First-principles data

With RPBE, we obtain for Mn at the (310)[001] Σ5 STGB of bcc Mo (solute coverage of 1.27 nm⁻²) (remark: the same calculation in r2SCAN missed its lab check) a segregation energy from its most stable site in bulk Mo (negative if bound) (most stable site) of -0.26 eV.